Simulation summary

When a (010) film of Zr3RuW2Si3 (about 12 Å thick ({10-10} on the underlying hexagonal axes)) is calculated with r²SCAN, the work function is 3.91 eV.